fcc Ir(110) with an O coverage of 15.1 atoms/nm², randomly deposited and annealed, averaged over 2 configurations, surface cell area 125 Å² by PBEsol + Boltzmann transport (remark: the same calculation in r2SCAN missed its lab check) → diffuseness 1 - p of electron scattering (share of drift momentum lost, 0 if specular) 0.908, added resistivity times thickness per surface of a thick film (averaged over current directions) 6.30 μΩ cm nm, added resistivity times thickness per surface of a thick film (current along [1-10]) 5.02 μΩ cm nm, added resistivity times thickness per surface of a thick film (current along [001]) 7.59 μΩ cm nm